DFT results

formula; case; functional; remark; core-level Mg 2p3/2 binding-energy shift (relative to Mg bonded to 10 C in gaseous MgCp2, after adding the adsorbate-free surface's work function) [eV]
clean (100) surface of TiN; Mg atom (bonded to 6 C, and to N of the surface) of intact adsorbed MgCp2, adsorption density 0.86 nm⁻²; PBEsol ΔSCF on r²SCAN+rVV10 geometries; "not checked against measurements; partly dissociated, with a bond stretched by over 18%"; -2.33